Computed values

Calculations on Sn2ZrS6 (P-3m1) with RPBE yield an electron effective mass of 0.66 m_e.
With GGA-PBEsol, we obtain for gold copper zinc silicide (AuCuZn₂Si₂) (#22) a lattice constant a of 5.101 Å, a lattice constant b of 7.873 Å, a lattice constant c of 8.972 Å, a density of 8.248 g/cm³ and a mean distance to the nearest neighbour of 2.486 Å.
With GGA-PBEsol, we obtain for barium lead zirconium oxide (BaPbZr₂O₆) (#38) (-1% equibiaxial strain in (100)) an electron effective mass of 0.70 m_e.
With GGA-PBE, we obtain for rock-salt AgCl (#225) (+2.4% equibiaxial strain in (111)) an electron effective mass of 0.27 m_e. In the lab, unstrained AgCl (Fm-3m) shows an electron mass of 0.431 m_e (polaron mass, cyclotron resonance).